formula & space group & case & theory & remark & ground-state charge of the core-segregated defect with EF at the middle of the band gap [e] & thermodynamically stable defect charge state in bulk, midgap Fermi level [e] & charge transition level ε(+2/+1) at the dislocation core, relative to the bulk VBM [eV] & charge transition level ε(+1/0) at the dislocation core, relative to the bulk VBM [eV] \\
\hline
SiC & F4̄3m & substitutional S on the C site at a perfect screw dislocation, Burgers vector 1/2⟨110⟩, line along ⟨110⟩, core structure: glide set, reconstructed with a double period, one defect per 12.3 Å of line & HSE06 on r2SCAN geometries & not checked against measurements & 2 & 2 & 1.49 & 1.91 \\